{"formula": "bare (0001) face of ruthenium", "case": "reaction Ru(tmm)(CO)3 → C7H5O3Ru* + H* (by C-H scission; Ru(tmm)(CO)3 = tricarbonyl(trimethylenemethane)ruthenium) at a full inhibitor layer of butylphosphonic acid (bound by BuPO3H2 → PC4H10O3* + ½ H2; 5.7 per nm²), less one molecule per cell,, 1.57 nm² cell", "xc": "r²SCAN+rVV10", "remark": "not checked against measurements; the reference layer relaxed to a lower form; the top may be a constrained point on the way into the layer", "activation barrier relative to the adsorbed state [eV]": 2.00}
{"formula": "H-terminated Si0.5Ge0.5(100)-(2×1) (one H per dimer atom)", "case": "reaction Ge-H* + MoOCl4 → Ge-MoOCl3* + HCl, 1.22 nm² cell, gas at 10 Pa", "xc": "transition-state theory on rev-vdW-DF2//r²SCAN+rVV10", "remark": "not checked against measurements; one random arrangement of the alloy; with estimated vibrations", "Arrhenius desorption energy E_des of the gaseous product, T = 250 °C [eV]": 0.10, "log10(k_des/s⁻¹) of the gaseous product at 250 °C": 12.9}
{"formula": "bare (111) face of copper", "case": "dicobalt hexacarbonyl tert-butylacetylene adsorbed on a full inhibitor layer of aniline (bound by aniline → C6H6N* + ½ H2; 5.4 per nm²), less one molecule per cell,, 1.48 nm² cell", "xc": "transition-state theory on r²SCAN+rVV10", "remark": "not checked against measurements; with estimated vibrations", "Arrhenius parameter Ea of molecular desorption at 250 °C [eV]": 0.68, "log10 of the prefactor of molecular desorption in s⁻¹ at 250 °C": 18.9, "log10 of the rate coefficient for molecular desorption in s⁻¹ at 150 °C": 10.8, "log10 of the rate coefficient for molecular desorption in s⁻¹ at 250 °C": 12.3}
{"formula": "bare (111) face of platinum", "case": "reaction Hf(NMe2)4 → Hf(NMe2)3* + NMe2* (Hf(NMe2)4 = tetrakis(dimethylamido)hafnium) at a full inhibitor layer of butylphosphonic acid (bound by BuPO3H2 → PC4H10O3* + ½ H2; 4.8 per nm²), less one molecule per cell,, 1.67 nm² cell, gas at 10 Pa", "xc": "transition-state theory on r²SCAN+rVV10", "remark": "not checked against measurements; a surface atom is drawn up, over an unknown barrier; from a constrained structure, not a true saddle; the final products' energy is unknown; the reference layer relaxed to a lower form; with estimated vibrations", "log10(r_net / s⁻¹) per site at 150 °C, competing reactions neglected": -40.6, "log10(r_net / s⁻¹) per site at 250 °C, competing reactions neglected": -34.2, "log10(r_net / s⁻¹) per site at 350 °C, competing reactions neglected": -29.9}
{"formula": "hydroxylated h-La2O3(0001) with 10.0 OH nm⁻²", "case": "reaction O-H* + MoCl5 → O-MoCl4* + HCl at a full inhibitor layer of aniline (bound by aniline + OH* → C6H6N* + H2O; 3.3 per nm²), 1.20 nm² cell, gas at 10 Pa", "xc": "transition-state theory on rev-vdW-DF2//r²SCAN+rVV10", "remark": "not checked against measurements; a surface atom is drawn up, over an unknown barrier; from a constrained structure, not a true saddle; the adsorbed precursor is ionized, so this holds only at about one per cell; the reference layer relaxed to a lower form; the slab has a lower form; the surface has many forms, and lower ones may exist; the true top may be higher; with estimated vibrations", "log10 of the forward rate constant from the adsorbed state (s⁻¹) at 400 °C": 2.5}
{"formula": "TiN (100), bare", "case": "reaction Si2Cl6 → Si(SiCl3)Cl2* + Cl* at a full inhibitor layer of aniline (bound by aniline → C6H6N* + ½ H2; 4.5 per nm²), 1.78 nm² cell, gas at 10 Pa", "xc": "transition-state theory on rev-vdW-DF2//r²SCAN+rVV10", "remark": "not checked against measurements; from a constrained structure, not a true saddle; its electronic state is in doubt; the top may be a constrained point on the way into the layer; with estimated vibrations", "log10 of the forward rate constant from the adsorbed state (s⁻¹) at 400 °C": -3.7}
{"formula": "clean amorphous HfO2", "case": "(1-ethyl-1,4-cyclohexadiene)(ethylbenzene)ruthenium adsorbed, 1.19 nm² cell, gas at 10 Pa", "xc": "transition-state theory on ωB97M-V//r²SCAN+rVV10", "remark": "not checked against measurements; one patch of a glass that a learned potential made", "base-10 logarithm of the equilibrium fractional coverage of the intact adsorbate at 250 °C, without reactions": 0.0}
{"formula": "bare (110) face of tungsten", "case": "reaction MoO2Cl2 → MoO2Cl2* (between the inhibitors) at a full inhibitor layer of ethanol (bound by EtOH → C2H5O* + ½ H2; 6.7 per nm²), less one molecule per cell,, 1.48 nm² cell", "xc": "rev-vdW-DF2//r²SCAN+rVV10", "remark": "not checked against measurements; other bonds change too; the inhibitors move aside, over an unknown barrier; the reference layer relaxed to a lower form", "ΔE_rxn (separated reactants → adsorbed products) [eV]": -3.83}
{"formula": "clean distorted cubic-phase TaN(100)", "case": "reaction MoOCl4 → MoOCl3* + Cl*, 1.54 nm² cell", "xc": "RPBE//r²SCAN+rVV10", "remark": "r2SCAN+rVV10 missed its lab check on barriers; a structure isn't fully relaxed; its electronic state is in doubt; other bonds change too; the ideal slab's distortion is peculiar to this cell", "apparent barrier (transition state vs. separated reactants) [eV]": -4.37, "max ΔE‡ from a minimum on the path [eV]": 0.49}
{"formula": "methylated amorphous SiO2 (a model of SiOCH), with 2.8 Si-CH3 and 1.4 OH per nm², carrying the product of O-H* + Ru(EtCp)(NC4H4) → O-Ru(EtCp)* + pyrrole", "case": "H2 adsorbed, 1.45 nm² cell, gas at 10 Pa", "xc": "transition-state theory on HSE06-D3(BJ)//r²SCAN+rVV10", "remark": "not checked against measurements; one patch of a glass that a learned potential made; the reference surface relaxed to a lower form; the slab may have a lower form", "base-10 logarithm of the equilibrium fractional coverage of the intact adsorbate at 250 °C, without reactions": -5.3}
{"formula": "bare Ta(110)", "case": "reaction Hf(NMe2)4 → HfC6H18N3* + C2H5N* + H* (in which further bonds part too; Hf(NMe2)4 = tetrakis(dimethylamido)hafnium), 1.23 nm² cell", "xc": "RPBE//r²SCAN+rVV10", "remark": "r2SCAN+rVV10 missed its lab check on barriers", "activation barrier relative to the adsorbed state [eV]": 0.61, "apparent barrier (transition state vs. separated reactants) [eV]": 0.51}
{"formula": "disordered RuO2 layer on Ru(0001), with 3.8 OH per nm² (a model of ruthenium's native oxide)", "case": "reaction Ru(EtCp)2 → C14H17Ru* + H* (by C-H scission; Ru(EtCp)2 = bis(ethylcyclopentadienyl)ruthenium) at a full inhibitor layer of bis(dimethylamino)dimethylsilane (bound by SiMe2(NMe2)2 + H* → SiC4H12N* + C2H7N; 1.9 per nm²), less one molecule per cell,, 1.57 nm² cell", "xc": "optB88-vdW//r²SCAN+rVV10", "remark": "not checked against measurements; an unconfirmed saddle; its electronic state is in doubt; one patch of a glass that a learned potential made", "apparent barrier (transition state vs. separated reactants) [eV]": 0.23, "activation barrier relative to the adsorbed state [eV]": 1.41, "shift of the transition-state energy by the inhibitor, inhibited less uninhibited surface, each at its best site [eV]": 0.75}
{"formula": "wurtzite CoO(0001) with 5.7 bridging OH per nm² (a model of cobalt's native oxide)", "case": "reaction O-H* + HfCl4 → O-HfCl3* + HCl at a full inhibitor layer of butanethiol (bound by BuSH + OH* → C4H9S* + H2O; 5.7 per nm²), less one molecule per cell,, 1.40 nm² cell, gas at 10 Pa", "xc": "transition-state theory on HSE06-D3(BJ)//r²SCAN+rVV10", "remark": "not checked against measurements; from a constrained structure, not a true saddle; the top may be a constrained point on the way into the layer; with estimated vibrations", "log10 of the forward rate constant from the adsorbed state (s⁻¹) at 250 °C": 0.6}
{"formula": "pristine Ge(100) with tilted dimers in a p(2×2) arrangement", "case": "reaction Si3H8 → SiH(SiH3)2* + H*, 1.28 nm² cell", "xc": "r²SCAN+rVV10", "remark": "this method missed its lab check on barriers; a lower path may exist", "activation barrier relative to the adsorbed state [eV]": 0.49, "apparent barrier (transition state vs. separated reactants) [eV]": -0.29}
{"formula": "Si(110) at 1 ML H coverage (one H on every top-layer Si)", "case": "reaction MoCl5 → MoCl5* (in which the surface's Si-Si bond parts), 1.25 nm² cell, gas at 10 Pa", "xc": "transition-state theory on HSE06-D3(BJ)//r²SCAN+rVV10", "remark": "r2SCAN+rVV10 missed its lab check on sticking probabilities; its electronic state is in doubt; the product can fall back, so it assumes a further step that takes 1 s; with estimated vibrations", "log10(r_net / s⁻¹) per site at 150 °C, competing reactions neglected": -9.6, "log10(r_net / s⁻¹) per site at 250 °C, competing reactions neglected": -10.4, "log10(r_net / s⁻¹) per site at 350 °C, competing reactions neglected": -10.9, "log10(r_net / s⁻¹) per site at 450 °C, competing reactions neglected": -11.3}
{"formula": "Mo(110), with half a layer of O in threefold hollows (2×1) versus amorphous SiO2 with 4.1 OH per nm²", "case": "initial uptake of bis(cyclopentadienyl)ruthenium with no inhibitor, precursor at 10 Pa", "xc": "transition-state theory on r²SCAN+rVV10 (no better than guessing on published processes)", "remark": "this method missed its lab check on sticking probabilities; first steps on ideal surfaces, not a film's selectivity; one patch of a glass that a learned potential made; the slab has a lower form; this approach missed its lab check on selectivity; uptake on O-covered Mo may be too high", "log10 of the uptake rate on Mo covered with O relative to that on SiO2, 150 °C": 15.5, "log10 of the uptake rate on Mo covered with O relative to that on SiO2, 250 °C": 11.7, "log10 of the uptake rate on Mo covered with O relative to that on SiO2, 350 °C": 9.2}